DFT results

HSE06 hybrid DFT run on Ge7Si2C3 [Cm], neutral Si vacancy (site 2 of 2), 36-atom cell finished: density of states N(E) averaged over approximately EF ± 0.4 eV = 0.109 states/eV per atom
r²SCAN-L run on NiAs-type IrSn, point defect Zr_Sn, 6.25% Zr finished: density of states N(E) averaged over approximately EF ± 0.4 eV = 0.443 states/eV per atom
vdW-DF-cx run on LaYP2 [P4/mmm], Ba substituting for Y, 1 in 8 finished: density of states N(E) averaged over approximately EF ± 0.4 eV = 0.347 states/eV per atom
r2SCAN meta-GGA run on chromium gallium carbide MAX phase, point defect Co_Cr, 1 in 16 (remark: doubtful: the cell isn't fully relaxed) finished: density of states N(E) averaged over approximately EF ± 0.4 eV = 0.706 states/eV per atom, spin polarization around the Fermi energy = 46.31 %, total magnetic moment per cell = 28.24 μB, highest spin moment of any atom = 2.227 μB
HSE06 hybrid DFT run on trigonal HfPd3Ga2 [P-3m1, trigonal], point defect V_Pd^0 (next to 7 Ga, 1 Hf and 6 Pd), 36-atom cell finished: density of states N(E) averaged over approximately EF ± 0.4 eV = 0.343 states/eV per atom
r²SCAN-L run on tetragonal SrTa2Nb2O6 [P4/mmm, tetragonal], point defect V_O^0 (2-fold site), 33-atom cell finished: density of states N(E) averaged over approximately EF ± 0.4 eV = 0.287 states/eV per atom
OFR2 run on trigonal TiTa3Mn8 [P3m1, trigonal], point defect Zr_Ta (next to 12 Mn, 3 Ta and 1 Ti), 1 in 9 finished: density of states N(E) averaged over approximately EF ± 0.4 eV = 1.161 states/eV per atom, spin polarization around the Fermi energy = 13.20 %, highest spin moment of any atom = 1.185 μB
HSEsol+SOC run on 1T-tantalum disulfide [P-3m1, trigonal] finished: density of states N(E) averaged over approximately EF ± 0.4 eV = 0.399 states/eV per atom
r2SCAN meta-GGA run on tetragonal Sr2Rh4Sn3Bi [P-4m2, tetragonal], point defect V_Rh^0 (site 1 of 3), 30-atom cell finished: density of states N(E) averaged over approximately EF ± 0.4 eV = 0.528 states/eV per atom
r2SCAN meta-GGA run on α-NbPd3, point defect Sn_Pd (site 1 of 2), 1 in 27 finished: density of states N(E) averaged over approximately EF ± 0.4 eV = 0.483 states/eV per atom
SCAN+rVV10 run on tetragonal TiIrRhIn [I-4m2, tetragonal], point defect Sn_In, 1 in 8 finished: density of states N(E) averaged over approximately EF ± 0.4 eV = 0.320 states/eV per atom
AM05 run on hexagonal MgSn2 [P-62m, hexagonal], point defect In_Mg, 1 in 12 finished: density of states N(E) averaged over approximately EF ± 0.4 eV = 0.496 states/eV per atom
r2SCAN meta-GGA run on trigonal Zr2Pd4ZnAl [P-3m1, trigonal], point defect V_Al^0, 72-atom cell finished: density of states N(E) averaged over approximately EF ± 0.4 eV = 0.549 states/eV per atom
DFT (PBEsol) run on VTaNbC3 [P3m1], neutral Ta-on-Nb antisite (site 2 of 2), 48-atom cell finished: density of states N(E) averaged over approximately EF ± 0.4 eV = 0.411 states/eV per atom
HISS run on tetragonal dititanium carbide (Ti2C) [I41/amd, tetragonal], point defect Ru_Ti, 1 in 16 finished: density of states N(E) averaged over approximately EF ± 0.4 eV = 0.459 states/eV per atom
HSE06 hybrid DFT run on Zr5Pb3As [P63/mcm], neutral Zr vacancy (8-fold site), 36-atom cell finished: density of states N(E) averaged over approximately EF ± 0.4 eV = 0.464 states/eV per atom
r²SCAN+SOC run on tetragonal ZrTi2Al5 [I4/mmm, tetragonal], point defect Sn_Al (next to 8 Al and 4 Zr), 1 in 25 finished: density of states N(E) averaged over approximately EF ± 0.4 eV = 0.483 states/eV per atom
rev-vdW-DF2 run on monoclinic Ba2CaPt7B2 [C2/m, monoclinic], point defect Pt_i^0, 36-atom cell finished: density of states N(E) averaged over approximately EF ± 0.4 eV = 0.292 states/eV per atom
SG4 run on Mo3B2 [P4/mbm] finished: density of states N(E) averaged over approximately EF ± 0.4 eV = 0.521 states/eV per atom
DFT-LDA run on Ru2Rh [P3m1], Pd substituting for Rh (site 4 of 4), 25% Pd finished: density of states N(E) averaged over approximately EF ± 0.4 eV = 0.981 states/eV per atom
r2SCAN meta-GGA run on tetragonal NbRh [P4/mmm, tetragonal], point defect Pt_Rh, 1 in 16 finished: density of states N(E) averaged over approximately EF ± 0.4 eV = 0.826 states/eV per atom
r²SCAN+D3(BJ) run on orthorhombic W3GeSi5 [Fmm2, orthorhombic], point defect In_Si (next to 1 Ge, 4 Si and 5 W), 1 in 15 finished: density of states N(E) averaged over approximately EF ± 0.4 eV = 0.194 states/eV per atom
DFT-LDA run on triclinic In3S4 [P-1, triclinic], point defect Se_S (5-fold site), 1 in 20 finished: density of states N(E) averaged over approximately EF ± 0.4 eV = 0.203 states/eV per atom
HISS run on Sr2CuO2Cl2 [I4/mmm] finished: density of states N(E) averaged over approximately EF ± 0.4 eV = 0.092 states/eV per atom
DFT (PBEsol) run on SrPd3Au2 [P6/mmm], neutral Pd interstitial, 36-atom cell finished: density of states N(E) averaged over approximately EF ± 0.4 eV = 0.604 states/eV per atom
DFT (PBEsol) run on tetragonal GaSn2Sb [I-42d, tetragonal], point defect In_Ga, 1 in 8 finished: density of states N(E) averaged over approximately EF ± 0.4 eV = 0.116 states/eV per atom
r2SCAN meta-GGA run on Zr2TaRh [P4/mmm], neutral Zr-on-Ta antisite, 32-atom cell finished: density of states N(E) averaged over approximately EF ± 0.4 eV = 0.851 states/eV per atom
DFT-LDA run on hexagonal vanadium diselenide (VSe2) [P-6m2, hexagonal] finished: density of states N(E) averaged over approximately EF ± 0.4 eV = 0.619 states/eV per atom, spin polarization around the Fermi energy = -15.96 %, highest spin moment of any atom = 0.790 μB
DFT (PBEsol) run on tetragonal MgMo2Si2 [P4/mbm, tetragonal] finished: density of states N(E) averaged over approximately EF ± 0.4 eV = 0.262 states/eV per atom
MS0 run on rhombohedral TaMoS4 [R3m, rhombohedral] finished: density of states N(E) averaged over approximately EF ± 0.4 eV = 0.333 states/eV per atom
v2-sregTM run on A15 W3Si, point defect Ge_Si, 12.5% Ge finished: density of states N(E) averaged over approximately EF ± 0.4 eV = 0.435 states/eV per atom
WC run on Fe2CoGe [F-43m], Cu substituting for Co, 25% Cu finished: density of states N(E) averaged over approximately EF ± 0.4 eV = 0.655 states/eV per atom, spin polarization around the Fermi energy = -15.29 %, total magnetic moment per cell = 19.4 μB, highest spin moment of any atom = 2.489 μB